Crystal  Symmetry  Method  Result
Al<sub>4</sub>Ru<sub>3</sub>Li  P4/mmm  r2SCAN meta-GGA  ρ(300 K) for 8 nm × 8 nm wire from r2SCAN 18.6 uOhm cm
LiNa<sub>2</sub>ICl<sub>4</sub>  C2/m  G0W0 with spin-orbit coupling  computed bandgap 3.82 eV